Simulation summary

| Formula | Symmetry | Method | Remark | Highest-frequency Γ mode without LO–TO splitting [cm-1] |
|---|---|---|---|---|
| LaCoTeO6 | P-31c, trigonal | r²SCAN+U | without LO-TO splitting | 731 |